Simulation summary

When Ni₇Cr (space group Fm3̄m) is calculated with OFR2, the magnetic moment per atom is 0.72 μ_B/atom.
We ran r²SCAN on Fe₆TiGe₄Si₂ (space group P6/mmm) (-1.5% uniaxial strain along [1-100]) and found that its magnetic moment per atom is 0.00 μ_B/atom.
When Fe3In (space group P63/mmc) is calculated with GGA-PBEsol, the magnetic moment per atom is 1.67 μ_B/atom.
When AgCuPt₂Mn₄ (space group C222) (+2% biaxial strain in the (001) plane) is calculated with GGA-PBEsol, the magnetic moment per atom is 0.02 μ_B/atom.
When Cr₂SrO₅ (space group P2₁/m) is calculated with GGA-PBEsol, the magnetic moment per atom is 0.00 μ_B/atom.
When ZnCoSr₂O₂Te₂ (space group P3m1) is calculated with LDA, the magnetic moment per atom is 0.32 μ_B/atom.
When Ni₂VSi₃ (space group I4̄2d) is calculated with r²SCAN, the magnetic moment per atom is 0.17 μ_B/atom.
We ran HSE on Cr₅CuSe₈ (space group F4̄3m) (-1.2% biaxial strain in the (001) plane) and found that its magnetic moment per atom is 1.07 μ_B/atom.